Task: estimate the DFT (r2SCAN) result for the (100) surface of Au2Cu2Sn [P4/mbm] (10.4 Å film).
Answer: E_surf 0.96 J/m^2

Task: estimate the PBEsol+DMFT result for orthorhombic Hf3Ir3Co3AlIn2 [Imm2].
Answer: largest paramagnetic-state d-shell local moment at long times 0.793 μ_B, largest instantaneous d-shell magnetic moment 1.543 μ_B and ratio of the quasiparticle effective mass to the band mass 2.445

Q: What does MACE-MPA-0 (machine-learned potential) give for orthorhombic HfTiNiSi2 [Pmc21]?
A: The bulk modulus is 160 GPa.

Q: What does DFT (r2SCAN) give for rhombohedral PtNi2Cu3 [R-3m]?
A: The net magnetic moment μ is 0.22 μB per atom.

Task: estimate the DFT (PBEsol) result for a (100) slab of tetragonal PtIn5 [I4/mcm] (film 10.5 angstroms in thickness).
Answer: E_surf 0.67 J/m^2

Q: What does r2SCAN+rVV10 give for Ag substituting for Cu in quadruple perovskite SrFe4Cu3O12 [Im-3] (1 in 6) (remark: doubtful: it includes the strain energy of another functional's geometry)?
A: The substitution energy is 1.55 eV.

Q: What does HSE06+D3(BJ) give for ZrTaSnSe6 [Cm] (remark: doubtful: it includes the strain energy of another functional's geometry)?
A: The heat of formation is -0.90 eV atom⁻¹.

Task: estimate the rev-vdW-DF2 result for a (11-20) slab of trigonal InAuCuBi [P3m1] (film 4.3 angstroms in thickness) (remark: doubtful: it includes the strain energy of another functional's geometry).
Answer: E_surf 0.74 J/m^2